| formula | symmetry | case | functional | remark | result |
|---|---|---|---|---|---|
| supported Sb_5 cluster on a single layer of MoTe2 | - | before reaction with the surface | GGA-PBEsol | the same calculation in r2SCAN+rVV10 missed its lab check | energy of the heaped or upright form less the flat-lying form -0.94 eV |
| aqueous reaction between the OH⁻ anion and SiF3-CH2CH2SiH3 (a cluster analogue of SiC or SiCO) that breaks the Si–C linkage | - | 1 M etchant, 3 more waters treated explicitly, associative channel | DLPNO-CCSD(T)/CBS//B3LYP-D4 plus ωB97M-V/SMD solvation | this method missed its lab check | Gibbs energy of the reactant complex relative to the separated reactants (25 °C) 34.9 kJ/mol; Gibbs energy of the intermediate relative to the separated reactants (adduct, 25 °C) -47.4 kJ/mol; Gibbs energy of the second transition state relative to the separated reactants (Si-O forms, Si-C breaks and H transfer, 25 °C) 103.0 kJ/mol; Gibbs energy of the product complex relative to the separated reactants (25 °C) -153.8 kJ/mol |
| hydroxylated α-Al2O3(0001), with 15.3 bridging OH per nm² | - | reaction O-H* + O-Zr(OH)3* → (O)2Zr(OH)2* + H2O (condensation; following O-H* + ZrCl4 → O-ZrCl3* + HCl and then O-ZrCl3* + H2O → O-ZrCl2(OH)* + HCl and then O-ZrCl2(OH)* + H2O → O-ZrCl(OH)2* + HCl and then O-ZrCl(OH)2* + H2O → O-Zr(OH)3* + HCl; the grafted Zr is bonded to one O and two OH of the surface), 1.37 nm² cell | r2SCAN+rVV10 | charges from the smooth valence density | Bader charge of the reacting H atom at the transition state 0.63 e; Bader charge of the reacting Zr atom at the transition state 2.67 e |
| monoclinic (P21/c) Hf0.75Zr0.25O2 with Ba on 6.25% of the cation sites and compensating vacancies on 3.12% of the O sites | - | stress-free, one quasi-random Hf23Zr7Ba2O62 cell | HSE06 hybrid DFT | not checked against measurements | mean optical permittivity 4.29 |
| Ti diffusion along the (10-12)[1-210] symmetric tilt grain boundary in hcp Ru | - | - | RPBE | the same calculation in r2SCAN missed its lab check; may depend on the cell's width | activation energy in the easiest direction minus the bulk's -1.26 eV; activation energy in the easiest direction minus the bulk's, plus the segregation energy -1.63 eV |
| β-Ga2O3 | C2/m | Ti on Ga's site next to interstitial H, on the Ga site with 6 O neighbours at a mean 2.00 Å, net spin 0 μB at charge +2 and 1 μB at charge +1, in a metastable form at charge +1 | r2SCAN meta-GGA | the pair isn't bound at some charges; from an extrapolated curve; such values missed their lab check | relaxation energy (charge +1, from the geometry of charge +2) 0.79 eV; Huang Rhys factor (charge +1, from the geometry of charge +2) 14 |
| the reaction Al(CH3)* → Al* + CH3* on Al/Rh-terminated RhAl(110) precovered with 4.0 Cl per nm² | - | 1.01 nm² cell | RPBE//rev-vdW-DF2 | this method puts whole depositions too far uphill; the layer rearranges into a higher form than its reference, and a lower one may exist; an adsorbed state may be short-lived | reaction energy (each species adsorbed separately) 1.74 eV |
| bixbyite O3Y2 | - | Fe substituting for Y, charge +2, spin 3/2, on the Y site with 6 O at a mean 2.28 Å, about S6 symmetry, nucleus: Y with 6 O at 2.21 to 2.42 Å, 3.47 Å from the atom with the most spin, mean of 6 alike | HSE06 hybrid DFT | hardly checked against measurements for such a metal; the isotropic part lacks core polarization | isotropic ⁸⁹Y hyperfine coupling a -2.33 MHz; axial ⁸⁹Y hyperfine coupling b (A∥ = a + 2b) -0.34 MHz |
| clean (110) surface of GaAs strained in-plane by +3.0% | - | neutral Si atom on Ga's site, 1.44 nm² surface cell | r2SCAN+rVV10 | this method missed its lab check; includes a rearrangement of the surface | segregation energy from the sixth atomic layer to the third atomic layer (negative if favourable) -0.26 eV |
| O vacancy with added 2 F near the interface of amorphous Al2O3 on SnO(001) | - | 2.7 Å from interface 1 on the SnO side | HSE06+D3(BJ) | one site in one model; its depth differs with its charge; not checked against measurements | binding energy (positive if bound) relative to 2 free F atoms (charge 0 before and after) 10.26 eV |
| a bilayer of α-In2Se3-type In2S3 (fourfold side up) on α-In2Se3-type In2S3 (fourfold side down) in AbBcA BaCcB stacking | - | under a vertical pressure of 1 GPa, sites lettered from the bottom, anions in capitals | rev-vdW-DF2 | not checked against measurements; a layer's own planes slip at some shifts, so it may keep its form only by symmetry | valence band maximum relative to the vacuum above -5.529 eV; conduction band minimum relative to the vacuum above -4.735 eV |
| 4H-CSi | P6_3mc | defect pair of As substituting for Si and Cl substituting for C, 4H polytype, charge 0, on the Si site with 4 C at 1.89 to 1.90 Å and the C site with 4 Si at 1.88 to 1.90 Å, atom: As with 3 C at 1.91 to 1.92 Å and 3 Si at 2.52 Å, part of the defect | r2SCAN meta-GGA | - | Bader charge of As (ground state) 0.62 e |
| an N vacancy with added 2 F near the interface of Al2O3 on Al0.25Ga0.75N(0001) | - | 1.5 Å into the Al0.25Ga0.75N from interface 1, the Ga face, (0001), of Al0.25Ga0.75N against Al2O3 | r2SCAN meta-GGA | one site in one model; includes a wider rearrangement of the stack; not checked against measurements | binding energy (positive if bound) relative to 2 free F atoms (charge 0 before and after) 9.61 eV |
| bare GaAs(110) | - | surface As atom (bonded to 3 Ga, and to Mo of the adsorbate; 0.2 Å below the adsorbate-free surface's top heavy atom) beside intact adsorbed MoF6, coverage 0.74 per nm² | PBEsol ΔSCF on r2SCAN+rVV10 geometries | its lab check passed, but had no case like this | core-level As 3d5/2 binding-energy shift (relative to the substrate's own line) 0.20 eV |
| GaInO4Zn | R3m | Ag substituting for Ga, RTA, T = 300 K, defect concentration 1×10²⁰ cm⁻³, charge state 0, ordered model | PBEsol (partly with r2SCAN force constants) + T-matrix and Boltzmann transport | the same calculation in r2SCAN missed its lab check; the real, disordered material conducts heat much less well | phonon frequency (below which 50% of the heat is carried) 1.3 THz; phonon mean free path (below which 50% of the heat is carried) 240 nm |
| P21/c HfO2 with 6.25% of the cations replaced by Ca and 12.5% by Nb | - | unstressed, disorder represented by a single Hf26Nb4Ca2O64 quasirandom cell | DFT-LDA | - | mean static permittivity (at fixed strain) 18.7; lowest principal static permittivity (at fixed strain) 15.1; middle principal static permittivity (at fixed strain) 19.6; highest principal static permittivity (at fixed strain) 21.5 |